Computed values

We ran r2SCAN on Cs2PdTeSe (Pmc21) (remark: doubtful: the cell and its end members may not have kept one structure) and found that its energy of mixing from Cs2PdTe2 and Cs2PdSe2 in the Pbam structure is 6.033 meV/atom.